Task: estimate the r2SCANh result for trigonal BaSr₂O₃ [P-3m1].
Answer: static dielectric constant 23.0

Q: What does r2SCAN give for cubic Fe₂Al₃Si [Fd-3m]?
A: The mass per unit volume is 4.75 g/cc, the energy relative to competing phases is 8 meV per atom, the cohesion energy is 4.38 eV/atom and the DOS at E_F is 0.32 per eV per atom.

Task: estimate the r2SCAN result for Au2ZrAl [Fm-3m].
Answer: average volume per atom 18.0 Å^3/atom

Q: What does r2SCAN+rVV10 give for tetragonal Pd₅AlI₂(001) [I4/mmm]?
A: The surface energy is 0.20 J m⁻².

Task: estimate the r2SCAN, on the structure from HSEsol result for monoclinic AgCdAlTe₃ [Cm].
Answer: r2SCAN electronic dielectric constant ε_∞ 7.69

Task: estimate the r2SCAN result for orthorhombic LaHo₂S₄ [Cmcm].
Answer: mass per unit volume 5.98 g/cc, energy relative to competing phases 10 meV per atom and DOS at E_F 0.23 per eV per atom

Task: estimate the r2SCAN result for cubic Ba₃Bi₄O₁₂ [Im-3m].
Answer: magnetic moment 0.00 Bohr magnetons per atom

Task: estimate the HSE06 result for tetragonal ZnGa₂SnP₄ [I-42m].
Answer: HSE06 conduction-band complexity factor 2.2, effective mass m* of electrons along the axis of smallest mass from the HSE06 hybrid functional 0.44 mₑ, largest principal electron effective mass (HSE06) 0.69 mₑ, minimum vertical separation between the two lowest conduction bands near the CBM (HSE06) 0.03 eV, assured n-type complexity factor calculated with the HSE06 hybrid functional 2 and assured electron density-of-states effective mass (HSE06) 0.97 mₑ

Q: What does anisotropic Eliashberg theory in r2SCAN give for orthorhombic TiMoB₂ [Amm2]?
A: The anisotropic Eliashberg T_c (r2SCAN, with any spin-orbit correction) is 0.0 K.

Q: What does r2SCAN give for cubic MgFeCr₄O₈ [F-43m] (remark: with a line 92% as strong at 396 cm⁻¹)?
A: The wavenumber of the strongest IR band is 513 cm-1.

Q: What does phonons alone in r2SCAN, at 300 K give for Mg2Zr [C2/m]?
A: The conduction-electron mean free path at room temperature calculated with r2SCAN plus any correction for spin-orbit interaction is 5.6 nm and the electron-phonon resistivity ρ_e-ph at room temperature is 36.76 uOhm cm.

Q: What does r2SCAN+rVV10 give for tetragonal Pd₅Cd₃(100) [I4/mmm]?
A: The surface energy is 1.58 J m⁻².

Task: estimate the Boltzmann transport at a constant relaxation time (r2SCAN's bands fitted to HSE06's, with spin-orbit coupling) result for rhombohedral Sb₂TeSe₂ [R3m] (temperature: 600, bands: hse06, doping: 19).
Answer: thermopower at n = 10¹⁹ cm⁻³ and T = 600 K within the constant scattering time approximation -208 μV/K, electron inertial (conductivity) effective mass at 600 K for n = 10¹⁹ cm⁻³ 0.25 mₑ, N_v*K* (n-type, 10¹⁹ cm⁻³, 600 K) 1.0, n-type PF_max (600 K, τ = 10 fs) 8.3 μW/(cm K²), best-axis power factor S²σ at optimal electron doping at 600 K for a relaxation time of 10 fs 32.7 μW/(cm K²) and best-to-worst-axis S²σ ratio at 600 K, at the electron concentration that maximises the best-axis S²σ 1.1

Q: What does r2SCAN give for hafnium tin carbide MAX phase?
A: The unscreened plasma frequency ω_p from the r²SCAN functional is 5.29 eV, the r2SCAN resistivity of a square wire of width 8 nm at room temperature is 24.4 uOhm cm, the ρ_ph(77 K) from Ziman's formula with r2SCAN is 2.51 uOhm cm, the Drude mean free time of electrons at room temperature from the r2SCAN functional is 11.3 fs, the phonon-limited temperature coefficient of resistivity α (300 K) is 0.379 % per K and the r2SCAN electrical resistivity anisotropy ratio (max/min) is 2.09.

Q: What does r2SCAN+rVV10 give for rhombohedral Y₄N₃(0001) [R-3m]?
A: The surface energy is 1.42 J m⁻².

Q: What does Boltzmann equation in the hybrid HSE06 give for FeAs4 [C2/m] (temperature: 300)?
A: The average lattice thermal conductivity at room temperature from the Boltzmann transport equation (HSE06) is 30.89 W/mK, the lattice contribution to the thermal conductivity at room temperature, minimized over direction (Boltzmann equation, HSE06 hybrid functional) is 23.59 W/mK, the ratio of κ_L along the most conductive direction to that along the least conductive at room temperature (Boltzmann transport, HSE06) is 1.59, the HSE06-BTE average phonon linewidth normalized by frequency at room temperature is 0.27 % and the HSE06 BTE fraction of phonon thermal conductivity arising from intermode tunneling at room temperature is 0.12 %.

Q: What does r2SCAN give for rhombohedral Bi₃MgO₆(21-34) [R-3] (remark: perhaps lowered by a distortion)?
A: The surface energy is 0.27 J m⁻².

Task: estimate the r2SCAN result for monoclinic CsTlPb [Cm].
Answer: shear modulus of elasticity 7 GPa and E-modulus 18 GPa

Task: estimate the r2SCAN+rVV10 result for In3GaSb4 [P-43m].
Answer: ΔH_f -0.19 eV/atom

Task: estimate the r2SCAN result for CaPdGa [Pnma].
Answer: mass per unit volume 5.95 g/cc, energy relative to competing phases -5 meV per atom, cohesion energy 3.79 eV/atom and DOS at E_F 0.50 per eV per atom

Task: estimate the r2SCAN result for pyrochlore calcium pyrotantalate.
Answer: magnetic moment 0.00 Bohr magnetons per atom

Task: estimate the r2SCAN result for the (010) surface of Y3ThN4 [Cmmm].
Answer: surface energy 1.15 J m⁻²

Q: What does HSE06 give for hexagonal strontium fluorapatite [P6₃/m]?
A: The theoretical band gap is 7.13 eV.

Task: estimate the r2SCAN result for CsPO2F2 [Pnma].
Answer: mass per unit volume 3.39 g/cc, energy relative to competing phases -3 meV per atom and cohesion energy 4.62 eV/atom

Task: estimate the rev-vdW-DF2 result for rhombohedral Na₃Ba₂Cu₂ [R-3m].
Answer: magnetic moment 0.00 Bohr magnetons per atom

Task: estimate the r2SCAN result for DyAgTl2 [I4/mmm].
Answer: ΔH_f -0.29 eV/atom

Q: What does derived from AMSET without the carriers' screening of phonons (r2SCAN's bands fitted to HSE06's, with spin-orbit coupling), and from the phonons' Boltzmann equation (r2SCAN+rVV10) give for Al2Te2Se [Imm2]?
A: The dimensionless figure of merit at 600 K, optimised over electron concentration, with the phonon thermal conductivity scaled from 300 K is 0.342.

Task: estimate the r2SCANh result for trigonal K₃SmSb₂O₆ [P-3m1].
Answer: average volume per atom 19.1 Å^3/atom

Task: estimate the r2SCAN+rVV10 result for tetragonal Ga₂GeS [I-42d].
Answer: lattice thermal conductivity along the most conductive direction at room temperature (BTE, r2SCAN) 10.82 W/mK

Q: What does r2SCAN+rVV10 give for tetragonal barium tungstate?
A: The average volume per atom is 16.6 Å^3/atom.

Q: What does a fit to the RPA's screening (on r2SCAN's bands) give for Cs2Mg3Te4 [Ibam]?
A: The screening parameter μ is 1.11 Å⁻¹.

Task: estimate the a learned potential, at 300 K with vibrations, on a structure that the potential relaxed and DFT didn't result for HfZr4C5 [I4/m].
Answer: vibrationally corrected equilibrium volume at room temperature (machine learning interatomic potential) 12.86 Å^3/atom